Simulation summary

AuAg8 (I4/mmm), (110) surface, 18.2 Å film by DFT-LDA -> WF 4.7 eV
Zr3Co2PtAl3 (10-10) surface (P-62m, hexagonal), 18.0 Å thick by rVV10 -> WF 4.0 eV
Mn3Fe3Ni4 (110) surface (P4/mmm, tetragonal), 5.2 Å thick by DFT (PBEsol) -> WF 4.6 eV
WAl, (001) film, ~12 Å slab cut parallel to {100} of the cubic parent structure, with Si occupying the outermost Al sites by r2SCAN meta-GGA -> WF 4.4 eV
Pt5Ni4 (001) surface (C2/m, monoclinic), 7.6 Å thick by r2SCAN meta-GGA -> WF 4.8 eV
Sc5Pd4Au (110) surface (P4/mmm, tetragonal), 9.2 Å thick by HSE06 hybrid DFT -> WF 3.5 eV
SrPtZn (11-20) surface (P-6m2, hexagonal), 10.8 Å thick by optB88-vdW -> WF 3.4 eV
VSb3Se8 (R-3m, rhombohedral), sheet, 2L by v2-sregTM -> WF 5.6 eV
Pt8In (100) surface (I4/mmm, tetragonal), 8.4 Å thick by DFT (PBEsol) -> WF 5.3 eV
Hf2Ni2Au (100) surface (P4/mbm, tetragonal), 3.5 Å thick by r2SCAN meta-GGA -> WF 4.0 eV
InBi, (010) film, about 8 Å thick (on the ordered crystal's own axes), with Ga for the outermost In by TASK (remark: doubtful: the run may have ended in a false, metastable or unconverged electronic or spin state) -> WF 4.0 eV
cerium dicarbide, (110) film, thickness of about 10 Å, with substitution of the outermost Ce by La by r2SCAN meta-GGA -> WF 2.5 eV